{"formula": "β-NaFeO2-type GeN₂Zn", "xc": "r2SCAN+rVV10", "crystal density [g/cm³]": 6.12, "E_hull (compound itself excluded from the hull) [meV atom⁻¹]": -235, "crystal binding energy relative to isolated atoms [eV per atom]": 4.23}
{"formula": "As₅Fe₁₂", "sg": "R32, rhombohedral", "xc": "r2SCAN+rVV10", "crystal density [g/cm³]": 7.96, "E_hull (compound itself excluded from the hull) [meV atom⁻¹]": 73, "crystal binding energy relative to isolated atoms [eV per atom]": 4.39, "density of states at the Fermi level [per eV per atom]": 0.49}
{"formula": "RuSc₂Zn₃", "sg": "R3̄m, rhombohedral", "xc": "r2SCAN", "crystal density [g/cm³]": 6.63, "E_hull (compound itself excluded from the hull) [meV atom⁻¹]": 6, "crystal binding energy relative to isolated atoms [eV per atom]": 3.59, "density of states at the Fermi level [per eV per atom]": 0.56}
{"formula": "P₃SbSn₂Zn₂", "sg": "C2, monoclinic", "xc": "r2SCAN+rVV10", "crystal density [g/cm³]": 4.98, "E_hull (compound itself excluded from the hull) [meV atom⁻¹]": 32, "crystal binding energy relative to isolated atoms [eV per atom]": 3.15}
{"formula": "CoIrLa₂O₆", "sg": "P2₁/c, monoclinic", "xc": "r2SCAN", "crystal density [g/cm³]": 8.34, "E_hull (compound itself excluded from the hull) [meV atom⁻¹]": 27, "crystal binding energy relative to isolated atoms [eV per atom]": 6.08, "density of states at the Fermi level [per eV per atom]": 0.20}
{"formula": "O₂Po", "sg": "Fm3̄m, cubic", "xc": "r2SCAN+rVV10", "crystal density [g/cm³]": 9.95, "E_hull (compound itself excluded from the hull) [meV atom⁻¹]": 55, "crystal binding energy relative to isolated atoms [eV per atom]": 3.82, "measured": "density 8.96 g/cm³"}
{"formula": "CsI₆V₂", "sg": "P3̄1m, trigonal", "xc": "r2SCAN", "crystal density [g/cm³]": 4.10, "crystal binding energy relative to isolated atoms [eV per atom]": 2.95, "density of states at the Fermi level [per eV per atom]": 0.55}
{"formula": "Ir₂Ni", "sg": "Pnma, orthorhombic", "xc": "r2SCAN", "crystal density [g/cm³]": 18.63, "E_hull (compound itself excluded from the hull) [meV atom⁻¹]": 71, "crystal binding energy relative to isolated atoms [eV per atom]": 6.24, "density of states at the Fermi level [per eV per atom]": 1.13}